Calculated properties

With rev-vdW-DF2, we obtain for an adlayer of atomic N on Al-terminated θ-CuAl2(001) (1.46 nm² cell) (remark: the surface itself rearranges; lies above a mixture of thinner and denser layers in rev-vdW-DF2) a work function (11.6 per nm²) of 3.99 eV, a mean Bader charge per adsorbate (11.6 per nm²) of -2.26 e, a work function (12.3 per nm²) of 4.00 eV, a mean Bader charge per adsorbate (12.3 per nm²) of -2.26 e, a work function (13.0 per nm²) of 4.25 eV and a mean Bader charge per adsorbate (13.0 per nm²) of -2.27 e. Calculations on the first transition state in the aqueous cleavage of the Si-Si bond of Si(SiH3)(OH)F-SiH3 (a cluster model of silicon) by HF (3 further explicit waters, etchant at 1 mol/L, associative path; at this point: Si-F forms and 2 H transfers) with ωB97M-V/SMD//B3LYP-D4 yield a Si-Si Wiberg bond order (bond to the leaving group) of 0.93, an intrinsic atomic orbital charge on the central Si of 1.13 e, an intrinsic atomic orbital charge on the leaving Si of 0.33 e and a Si-F Wiberg bond order (forming bond) of 0.17. Calculations on Y4PtGa12 (Im-3m) (r2SCAN structure) with r²SCAN with spin–orbit coupling + Boltzmann transport with a constant relaxation time (remark: the same calculation in r2SCAN missed its lab check on Hall coefficients for a constant mean free path) yield an ordinary weak-field Hall coefficient at 295 K (negative if electron-like) of 2.29 ×10⁻¹⁰ m³/C. Calculations on the intermediate in the aqueous cleavage of the Al-N bond of Al(OH)2(H2O)-NHAl(OH)2(H2O) (a cluster model of AlN) by H2SO4 (3 further explicit waters, etchant at 1 mol/L, its parts already together, a path on which the metal first binds the new group; at this point: with the bond whole and a new group other than water on the metal) with ωB97M-V/SMD//B3LYP-D4 yield a Al-N Wiberg bond order (bond to the leaving group) of 0.43, an intrinsic atomic orbital charge on the central Al of 1.44 e and an intrinsic atomic orbital charge on the leaving N of -1.05 e. With PBE0-D3(BJ)//ωB97X-D3(BJ), we obtain for SiH2Cl2 + N2H4 → SiH2ClNHNH2 + HCl (gas-phase protonolysis) a reaction enthalpy at 298 K of 27.9 kJ/mol. With r²SCAN+rVV10, we obtain for one W atom on free-standing monolayer 1T-HfSe2 with two Se vacancies, one in each face and as close as they can be (where it lands) (remark: this method missed its lab check) a distance from the sheet's mid-plane of 1.73 Å. With GGA-PBEsol, we obtain for cubic Li2AgSn (F-43m) (crystal structure from r2SCAN) a product ρλ of resistivity and mean free path (constant mean free path) of 12.1 ×10⁻¹⁶ Ω m². Calculations on a Si(N) center in monoclinic ordered In0.125Al0.875N (Cm) (ordered alloy, Wyckoff position 2a, coordinated by 4 Al at an average distance of 1.94 Å) with r²SCAN yield a distance from the Si atom to its nearest neighbour, N (charge +5) of 1.87 Å, a displacement of the Si atom from the lattice site (charge +5) of 1.60 Å, a distance from the Si atom to its nearest neighbour, Al (charge +1) of 2.31 Å, a displacement of the Si atom from the lattice site (charge +1) of 0.16 Å, a distance from the Si atom to its nearest neighbour, Al (charge 0) of 2.29 Å and a displacement of the Si atom from the lattice site (charge 0) of 0.14 Å. Calculations on ZnO (space group P6_3mc) doped with 8.8×10²⁰ cm⁻³ of Sb replacing 2.08% of the Zn atoms (ordered doping, neutral 3m-symmetry centers, lattice parameters constrained to undoped r2SCAN values, excluding spin-orbit coupling) with HSE06 on r²SCAN geometries (remark: not checked against measurements; another form is close in energy, and other methods may prefer it) yield a band velocity relative to the undoped band's (corrected for the array's band folding, at the Fermi surface) of 0.92, a spectral weight kept by the unfolded band (at the Fermi surface) of 85 %, a share of the band on Sb (at the Fermi surface) of 4.2 % and a share of the band on the replaced atom before doping (at the Fermi surface) of 1.0 %. With B2GP-PLYP-D3(BJ)//ωB97X-D3(BJ), we obtain for gaseous NiPr2 (name: diisopropylaminyl radical) (remark: not checked against measurements) a vertical ionization energy of 8.75 eV, an adiabatic ionization energy (the cation is rearranged) of 5.05 eV, a vertical electron affinity of 0.47 eV and an anion vertical detachment energy of 0.88 eV. With DD-r²SCAN, we obtain for a nearest-neighbor Vac(O)–F(O) pair in zircon-type HfSiO4 (lowest formation energy configuration for each q) (remark: not checked against measurements) a transition level above valence band (+3/+1) of 3.98 eV, a pressure coefficient of the transition level's height above the valence band (+3/+1) of -24 meV/GPa and a pressure coefficient of the transition level's depth below the conduction band (+3/+1) of 48 meV/GPa. Calculations on Nb-doped ZnO (P63mc, 6.25% of Zn sites substituted, 2.6×10²¹ cm⁻³) (neutral dopants arranged periodically, fixed undoped r2SCAN cell, without spin-orbit interaction) with r²SCAN (remark: not checked against measurements) yield a dopant scattering potential for electrons (rms matrix element times cell volume, between states 0.60 Å⁻¹ apart and 1.05 eV from the band edge) of 11 eV Å³. With r²SCAN+rVV10, we obtain for the reaction Hf(NMe2)4 → Hf(NMe2)3* + NMe2* (dissociative adsorption) on unpassivated a-HfO2 surface (slab area 1.19 nm² per cell) (remark: one patch of a glass that a learned potential made; charges from the smooth valence density) a total Bader charge of the atoms that came from the gas (with the products adsorbed) of 0.17 e. Calculations on the reaction O-H* + Ru(cymene)(chd) → O-Ru(cymene)(chd·H)* (Ru(cymene)(chd) = (1,3-cyclohexadiene)(p-cymene)ruthenium) at a full inhibitor layer of acetic acid (bound by AcOH + OH* → C2H3O2* + H2O; 3.4 per nm²), less one molecule per cell, on amorphous SiO2 with 4.1×10¹⁴ OH/cm² (at a gas pressure of 10 Pa, in a 1.45 nm² simulation cell) with transition-state theory on ωB97M-V//r²SCAN+rVV10 (remark: not checked against measurements; an unconfirmed saddle; one patch of a glass that a learned potential made; the product can fall back, so it assumes a further step that takes 1 s; the slab has a lower form; with estimated vibrations) yield a log10 of the net rate per site in s⁻¹, ignoring competing reactions (150 °C) of -13.2, a log10 of the net rate per site in s⁻¹, ignoring competing reactions (250 °C) of -13.8 and a log10 of the net rate per site in s⁻¹, ignoring competing reactions (350 °C) of -14.2. With r²SCAN, we obtain for the S_Al substitution at the CSL Σ9 (221)[1-10] symmetric tilt boundary in NiAl (CsCl structure) (Al substitutional site, 2.3 Å off the boundary plane, 1 solute/0.74 nm²) (remark: not checked against measurements) a segregation energy from a substitutional site in bulk NiAl (negative if bound) of -1.33 eV. Calculations on a Fe(Si) center in alpha-Si3N4 (at the 6c position, 4 × N at ⟨d⟩ = 1.74 Å) with HSE yield a distance from the Fe atom to its nearest neighbour, N (charge -2) of 1.93 Å and a displacement of the Fe atom from the lattice site (charge -2) of 0.08 Å. With B2GP-PLYP-D3(BJ)//ωB97X-D3(BJ), we obtain for the gas-phase electron-impact dissociative ionization GeF3(NH2) + e⁻ → F⁺ + GeF2(NH2) + 2e⁻ (remark: not checked against measurements) a thermochemical threshold energy at 0 K of 22.73 eV. Calculations on splitting of Al(CH3)3Cl* into co-products Al(CH3)2Cl* and CH3* on the (110) face of tungsten with rev-vdW-DF2 (remark: this method missed its lab check; a bond is so stretched that an adsorbate may be little more than its pieces; the barrier may be far too high, as the path may not begin at the reactant's lowest pose; the path may not begin at the reactant's pose) yield an activation barrier from the adsorbed reactant of 1.53 eV. With r²SCAN ΔSCF, we obtain for a vacancy of Al next to a vacancy of N in wurtzite AlN (P63mc) (charge 0, atom: Al with 4 N at 1.81 to 2.28 Å, 2.6 Å from the defect) (remark: such values missed their lab check, which had only other elements) a core-level Al 2p binding-energy shift (relative to the perfect crystal) of 0.72 eV, an initial-state part of the Al 2p shift (relative to the perfect crystal) of 0.72 eV and a final-state (screening) part of the Al 2p shift (relative to the perfect crystal) of 0.00 eV. With detailed balance with unit sticking on optB88-vdW//rev-vdW-DF2, we obtain for SiCl3I on Ni/Si-terminated NiSi(111) (remark: the same calculation in rev-vdW-DF2 missed its lab check on binding energies) a log10 of the desorption rate constant in s⁻¹ (200 °C) of 10.2, a log10 of the desorption rate constant in s⁻¹ (300 °C) of 11.2 and a log10 of the desorption rate constant in s⁻¹ (400 °C) of 11.9. Calculations on the dissociative attachment of a free electron to WO2I (gas phase, products WOI⁻ and O) with PBE0-D3(BJ)//ωB97X-D3(BJ) (remark: not checked against measurements; a ground state's spin is unsure) yield a thermochemical threshold energy at 0 K of 5.22 eV. With HSE06+D3(BJ) + transition-state theory with a kT/h prefactor, we obtain for V_O near the interface of amorphous SiO2 deposited on monolayer MoS2 (2.5 Å into the amorphous SiO2 from interface 1, total charge 0, reaction: Si-Si + H2 → Si-H + H-Si) (remark: one path at one site in one model; an end point may not be fully relaxed; not checked against measurements) a log10 of the zero-point-corrected forward rate per second (at 125 °C) of -12.5, a log10 of the zero-point-corrected forward rate per second (at 400 °C) of -1.9, a log10 of the zero-point-corrected reverse rate per second (at 125 °C) of -30.5 and a log10 of the zero-point-corrected reverse rate per second (at 400 °C) of -12.5. Calculations on H loss from CH2CHC* to give CHCHC* and H* on the N-terminated (10-11) facet of epsilon-TaN with r²SCAN+rVV10//rev-vdW-DF2 (remark: not checked against measurements) yield a reaction energy (each species adsorbed separately) of -0.23 eV. Calculations on a Ga atom (neighbours O at 1.83, 1.87 and 1.94 Å; H at 1.56 Å; nearest metal Zn at 2.85 Å; 1.56 Å from the defect) at an O vacancy holding two H (charge 0; as two H on metals; the missing O was bonded to 3 Ga; nearest metals Ga at 1.6 Å, Ga at 2.2 Å, Ga at 3.1 Å, Zn at 3.2 Å and Ga at 3.3 Å) in Ga-Zn-O in the amorphous phase (Ga:Zn at. ratio 2:1) with LAK ΔSCF on r²SCAN geometries (remark: not checked against measurements; a learned potential made the glass) yield a core-level Ga 2p binding-energy shift (relative to its element's mean in the defect-free film) of 0.13 eV. Calculations on Ni at the Cu Σ11 (113) symmetric tilt GB with [1-10] tilt axis (fcc) (one segregated atom for every 0.85 nm² of boundary) with r²SCAN (remark: not checked against measurements) yield a free-surface segregation energy from a substitutional site in bulk Cu (negative if bound) (solute at its most stable site on either fracture surface) of -0.01 eV. With HSE06 on r²SCAN geometries, we obtain for an O atom (bonded to 2 In and 1 Ga; 3.93 Å from the defect) at interstitial H (charge -1; as H on metal; nearest metals In at 1.8 Å, In at 2.1 Å, In at 3.1 Å, In at 3.5 Å and In at 3.7 Å) in In-Ga-O in the amorphous phase (In:Ga at. ratio 3:1) (remark: such values missed their lab check; a learned potential made the glass; usually not the lowest form at this charge) a quadrupole coupling C_Q of ¹⁷O of 5.11 MHz. Calculations on the Cr–Sb pair (neutral atoms, isolated) (lowest state identified, atoms colliding head-on, vs. initial relative kinetic energy) with scalar-relativistic CCSD(T) (remark: not checked against measurements) yield a distance of closest approach (at 1 eV) of 1.978 Å, a distance of closest approach (at 3 eV) of 1.864 Å, a distance of closest approach (at 10 eV) of 1.656 Å, a distance of closest approach (at 30 eV) of 1.412 Å and a distance of closest approach (at 100 eV) of 1.126 Å. With a collision-limit estimate on ωB97M(2)//PBE0-D3(BJ), we obtain for the gas-phase reaction SeH(OSiMe3) → SeH + OSiMe3 (remark: not checked against measurements) a log10 of an upper bound on the high-pressure rate constant in s⁻¹ (200 °C) of -12.3, a log10 of an upper bound on the high-pressure rate constant in s⁻¹ (300 °C) of -7.1 and a log10 of an upper bound on the high-pressure rate constant in s⁻¹ (400 °C) of -3.4. With rev-vdW-DF2, we obtain for the reaction Ir(Me-amd)(CO)2* + O* → Ir(Me-amd)(CO)* + CO2* on Ir(111) (Me-amd: N,N'-dimethylacetamidinate) a Ir-C distance in the transition state (breaking bond) of 3.15 Å, a C-O distance in the transition state (forming bond) of 1.84 Å, a magnitude of the transition state's imaginary frequency (rigid slab) of 408 cm-1, a net Bader charge on the adsorbate in the transition state of -0.41 e and a zero-point correction to the forward barrier of 0.00 eV. Calculations on the mean line of the regular Hf atoms inside the amorphous HfSiO4 in a stack of HfSiO4 on Si(001) with PBEsol ΔSCF on HSE06 geometries (remark: one small model of the interface) yield a difference of the Hf 4f binding energy from that of gaseous HfF4 (the solid's counted from the valence band maximum of Si, and the gas's from the vacuum level) of -7.85 eV. Calculations on hydroxylated monoclinic ZrO2(-111), with 4.5 bridging OH per nm², after adsorbing 6.0 HF per nm² (1.33 nm² cell) with r²SCAN+rVV10 (remark: a rebuilt layer, which a real surface needn't reach; from a provisional projection) yield a mean ICOHP of the intact back bonds to Zr before the modification (surface O bonded to 1 H of the added atoms) of -4.14 eV and a mean ICOHP of the intact back bonds to Zr after the modification (surface O bonded to 1 H of the added atoms) of -2.86 eV. Calculations on the aqueous conversion of [Mn(H3SiO4)(H2O)5]⁺ (octahedral, sextet, ligand bound by 1 O, protonated at O ×3) to [Mn(H3SiO4)(H2O)6]⁺ (pentagonal bipyramidal, sextet, ligand bound by 1 O, protonated at O ×3) (balanced by liquid water; ligand, in any protonation state: silicate) with PBE0-D3(BJ)/SMD//B3LYP-D4 with no outer waters (remark: not checked against measurements) yield a standard Gibbs energy change at 25 °C of 29.5 kJ/mol.